Computed values

Task: estimate the r2SCAN+rVV10 result for the reaction Ta-O + H2S → Ta-SH + H-O of one molecule with one Ta-O bond in amorphous phase of Ta2O5 (before reaction, molecule next to a 1.9 Å scissile bond chosen as representative, where the attacked tantalum has 6 O ligands and the leaving oxygen binds 2 Ta at 141° to the bond) (remark: a learned potential made the glass; other bonds change too).
Answer: Bader charge of the attacked Ta 2.86 e, Bader charge of the leaving O -1.15 e, Bader charge of the molecule's S -0.06 e and Bader charge of the transferred H 0.19 e